DFT results

Crystal	Space group	Method	Volume [Å³/atom]
trigonal Zr₄Si₂CN	P-3m1	r2SCAN-L	15.9